When Co2 Ta2 Zn1 (space group P4/mbm, no. 127) is calculated with r2SCAN (remark: The state that began with all its spins parallel has moments of quite other sizes, and lies 27 meV per spin above this order in r2SCAN, which is far less than in the model. So its spins don't follow the model, and none of these values can be relied on), the paramagnetic Curie temperature θp is -163 K, the spin wave (SW) bandwidth WSW is 587 meV, the maximum spin wave speed c_max is 190 km s⁻¹ and the lowest spin-wave speed c_min is 64 km s⁻¹.
When Cr1 Ir2 Ta1 (space group P4/mmm, no. 123) is calculated with r2SCAN, the paramagnetic Curie temperature θp is -203 K and the lowest spin-wave speed c_min is 31 km s⁻¹.
When Fe3 Mn1 O12 Sr4 (space group Im-3m, no. 229) is calculated with r2SCAN, the paramagnetic Curie temperature θp is 524 K.
When La2CuO4 (space group Cmce) is calculated with r2SCAN, the paramagnetic Curie temperature θp is -229 K.